DFT results

r2SCAN+rVV10 gives a surface Si atom (bonded to 2 Si, and to 2 F of the adsorbate; 0.6 Å above the adsorbate-free surface's top heavy atom) beside reacted F2 (split into 2 × F (on Si)) on Si(111), with one H on each top Si atom (coverage 0.87 per nm²) (remark: other products may be lower) a silicon–silicon bond length of 2.36 angstrom, a shortest Si(surface)–F(adsorbate) bond length of 1.61 angstrom and a longest surface–adsorbate Si–F bond of 1.62 angstrom. r2SCAN+rVV10 predicts that a surface Si atom (bonded to Si and 2 Ge, and to O of the adsorbate; level with the adsorbate-free surface's top heavy atom) beside reacted tBuCOOH (turned into C5H11O2 (with H from the slab, on Si)) on Si₀.₅Ge₀.₅(100)(2×1) surface with one hydrogen atom bonded to each end of every dimer (adsorbed at a surface density of 0.82 × 10¹⁴ per cm²) (remark: one random arrangement of the alloy; other products may be lower) has a silicon–silicon bond length of 2.36 angstrom, a minimum Si–Ge bond length of 2.41 angstrom, a max. Si-Ge bond distance of 2.45 angstrom and a bond length between surface Si and adsorbate O of 1.65 angstrom.